NiAs-type ScTe, Y replacing Sc, under +1% of biaxial strain in the (0001) plane, 1 in 18
functional: r²SCAN
density of states within about 0.4 eV of the Fermi level: 0.682 states/eV per atom

Ti4CN3 in Pm-3m, neutral Ti vacancy (next to 2 C and 4 N), 32-atom cell
functional: LDA
density of states within about 0.4 eV of the Fermi level: 0.311 states/eV per atom

A15 AlMo3 in Pm-3n, Mn replacing Al, 12.5% Mn
functional: GGA-PBE
density of states within about 0.4 eV of the Fermi level: 0.528 states/eV per atom
spin polarisation near the Fermi level: 7.69 %
net spin moment of the cell: 3.301 μB
largest spin moment on one atom: 2.800 μB

Si3C2Ge in P3m1
functional: GGA-PBEsol
density of states within about 0.4 eV of the Fermi level: 0.190 states/eV per atom